First-principles data

Q: What does r2SCAN give for a NaAg7Ta4Nb4O24(114) slab (I4mm) (remark: may be polar)?
A: The surface formation energy is 1.9 J m⁻².

Q: What does r2SCAN+rVV10 give for a cubic spinel zinc aluminum sulfide(111) slab?
A: The surface formation energy is 0.9 J m⁻².

Task: estimate the r2SCAN result for a Pr2Al2Ge(110) slab (Immm).
Answer: surface formation energy 0.8 J m⁻²

Q: What does r2SCAN give for a Rb2HgSnS4(10-1) slab (C2)?
A: The surface formation energy is 0.3 J m⁻².

Task: estimate the r2SCAN+U result for a monoclinic iron(III) arsenate(010) slab.
Answer: surface formation energy 0.8 J m⁻²

Q: What does r2SCAN give for a VW(111) slab (Cmmm)?
A: The surface formation energy is 3.1 J m⁻².

Q: What does r2SCAN give for the (001) surface of Mn6AlGe (P4/mmm)?
A: The surface formation energy is 1.6 J m⁻².

Q: What does r2SCAN+rVV10 give for a Sc2TiN3(110) slab (I4/mmm)?
A: The surface formation energy is 1.6 J m⁻².

Task: estimate the r2SCAN result for a LaAu2(11-22) slab (P6/mmm).
Answer: surface formation energy 0.9 J m⁻²

Task: estimate the r2SCAN result for the (20-21) surface of Zr4AlN2 (P63/mmc).
Answer: surface formation energy 1.8 J m⁻²

Task: estimate the r2SCAN result for a CaPt4Ga2(111) slab (P42/mnm).
Answer: surface formation energy 1.4 J m⁻²

Task: estimate the r2SCAN result for a Hf4PdAg(001) slab (P4/mmm).
Answer: surface formation energy 1.5 J m⁻²

Task: estimate the r2SCAN result for the (110) surface of B2 RhAl (Pm-3m).
Answer: surface formation energy 2.0 J m⁻²

Q: What does r2SCAN+rVV10 give for a Ca3Ni2Al9(123) slab (Immm) (spin polarization neglected) (remark: perhaps lowered by a distortion)?
A: The surface formation energy is 1.2 J m⁻².

Task: estimate the r2SCAN result for a Ni2ZnSi2(01-11) slab (P-3m1) (spin polarization neglected).
Answer: surface formation energy 1.4 J m⁻²

Q: What does r2SCAN give for a kagome-staircase nickel orthovanadate(111) slab?
A: The surface formation energy is 1.1 J m⁻².

Task: estimate the r2SCAN result for the (010) surface of Zr2Zn2Al (Cmmm).
Answer: surface formation energy 1.8 J m⁻²

Q: What does r2SCAN give for the (001) surface of LiTl2CuSe4 (I-4)?
A: The surface formation energy is 0.4 J m⁻².

Q: What does r2SCAN give for a V3Cr2(105) slab (I4/mmm)?
A: The surface formation energy is 2.8 J m⁻².

Task: estimate the r2SCAN result for a TaNbV2Ni2(101) slab (Amm2) (spin polarization neglected).
Answer: surface formation energy 2.9 J m⁻²

Task: estimate the r2SCAN result for a Mn2Ir(001) slab (Cmcm).
Answer: surface formation energy 2.2 J m⁻²

Q: What does r2SCAN+rVV10 give for a Zr8N5(001) slab (P-4m2)?
A: The surface formation energy is 1.9 J m⁻².

Task: estimate the r2SCAN+rVV10 result for a Sb4(AsO4)(PO4)3(001) slab (Cm).
Answer: surface formation energy 0.3 J m⁻²

Q: What does r2SCAN give for a Mn2ZnGa(211) slab (P4/mmm)?
A: The surface formation energy is 1.5 J m⁻².